formula  symmetry  method  remark  volume [Å³ per atom]
Na2Zn  I4/mcm  DFT-PBEsol  doubtful: it relaxed to a cell whose proportions differ from the given one's by over 8%  25.8